formula	space group	case	functional	remark	result
Al6GaAs7	Cm	neutral arsenic monovacancy (site 6 of 7), 42-atom supercell	DFT (PBE)	doubtful	total magnetization of the cell 0.934 μ_B
SbFeO3	R3c	lead substituting for antimony, site fraction 1/6	WC	doubtful	total magnetization of the cell 0.125 μ_B; largest on-site spin moment 3.579 μ_B
PtK2F6	P-3m1	oxygen substituting for fluorine, O doping level: 5.56%	rVV10	-	total magnetization of the cell 1.004 μ_B; largest on-site spin moment 0.519 μ_B
InGa5N6	P3m1	neutral nitrogen monovacancy (site 5 of 6), 48-atom supercell	PBE0	doubtful	total magnetization of the cell 0.994 μ_B
Ga2AlIn3P3As3	P31m	neutral indium antisite on the phosphorus site, 36-atom supercell	PBE0	doubtful	total magnetization of the cell 2 μ_B
MoNbSe2Te2	P-6m2	vanadium substituting for niobium, V doping level: 25%	PBE+D3(BJ)	-	total magnetization of the cell 1.504 μ_B; largest on-site spin moment 0.881 μ_B
Mg2SiGeO6	Cm	neutral Mg vacancy (6-fold site), 30-atom cell	revTPSS	-	total magnetization of the cell 2 μ_B; largest on-site spin moment 0.462 μ_B
In2BPAs2	I-4m2	germanium substituting for boron, site fraction 1/5	DFT (PBEsol)	doubtful	total magnetization of the cell 0.004 μ_B; largest on-site spin moment 0.000 μ_B